Simulation summary

Formula & Symmetry & System & Theory & Mean atomic volume [Å³ per atom] \\
\hline
Cd2ScKF8 & No. 8 & - & PBE & 19 \\
FeCrO3 & No. 148 & -1.2% [0001] uniaxial strain & MACE-MPA-0 (machine-learned potential) & 11 \\